According to GGA-PBEsol, a (11-20) slab of Ti4NiGaN2 in #187 (4.4 Å thin film) has an E_surf of 2.33 J m⁻². According to r2SCAN+SOC, a (11-20) slab of Ba2SeTe in #166 (4.8 Å thin film) (remark: doubtful: it includes the strain energy of another functional's geometry) has an E_surf of 0.49 J m⁻². At the SevenNet-l3i5 (machine-learned potential) level, a (0 0 1) slab of Lu2ZrO5 in #63 (10.7 Å thin film) shows an E_surf of 1.28 J m⁻². According to HISS, the (001) surface of Fe2Ge in I4/mmm (11.6 Å film) (remark: doubtful: it includes the strain energy of another functional's geometry) has an E_surf of 1.84 J m⁻². According to HSE, a (1 0 0) slab of LuCu2Si2 in #139 (3.9 Å thin film) (remark: doubtful: it includes the strain energy of another functional's geometry) has an E_surf of 1.66 J m⁻². According to r²SCAN, a (11-20) slab of WC-type hafnium monosulfide (10.1 Å thin film) has an E_surf of 2.04 J m⁻². According to HSE, a (1 0 0) slab of HfPdCuSi2 in #119 (7.5 Å thin film) (remark: doubtful: it includes the strain energy of another functional's geometry) has an E_surf of 2.03 J m⁻². At the r²SCAN level, a (0 1 0) slab of BaIr2Sn2 in #70 (5.8 Å thin film) shows an E_surf of 1.02 J m⁻². At the GGA-PBEsol level, a (1 1 0) slab of AgBSe2 in #122 (8.0 Å thin film) shows an E_surf of 0.22 J m⁻². According to HSE, a (1 1 0) slab of La5Se4S in #139 (9.0 Å thin film) (remark: doubtful: it includes the strain energy of another functional's geometry) has an E_surf of 0.47 J m⁻². At the PET-OMat-S (machine-learned potential) level, a (0 1 0) slab of niobium diphosphide (NbP2) in #12 (8.1 Å thin film) shows an E_surf of 1.64 J m⁻². According to r²SCAN, a (1 0 0) slab of V3Mo8 in #12 (14.1 Å thin film) has an E_surf of 3.30 J m⁻². At the GGA-PBEsol level, a (1 1 0) slab of La2Pd2O5 in #84 (9.4 Å thin film) shows an E_surf of 1.17 J m⁻². According to rVV10, a (1 0 0) slab of PtTe5 in #10 (5.1 Å thin film) (remark: doubtful: it includes the strain energy of another functional's geometry) has an E_surf of 0.40 J m⁻². At the HSE level, the (10-10) surface of MgZn2O3 in P-3m1 (5.2 Å film) shows an E_surf of 2.31 J m⁻². At the HSE level, the (001) surface of MnAu5Cu6 in Immm (17.8 Å film) (remark: doubtful: it includes the strain energy of another functional's geometry) shows an E_surf of 1.12 J m⁻².